Computed values

MS-PBEl run on CaPdAl6 in P4/mmm finished: electronic density of states near the Fermi level (within about 0.2 eV) = 0.281 states/eV per atom